Computed values

| Compound | Space group | Method | Average distance from the P site to the atoms in its nearest-neighbour shell [angstrom] |
|---|---|---|---|
| InAlBP3 | Cm | DFT (r2SCAN) | 2.193 |
| Sr2P2O2S3 | C2/m | DFT (r2SCAN) | 1.570 |